We ran r2SCAN+rVV10 on RuO4 adsorbed on α-cristobalite SiO2(101) slab terminated with NH2 at 4.9 groups/nm² (1.63 nm² cell) (remark: the slab has a lower form; the surface is metastable, as it has a lower form) and found that its closest approach of the molecule's Ru to any surface N atom is 2.71 Å and its net Bader charge of the adsorbed molecule is -0.12 e.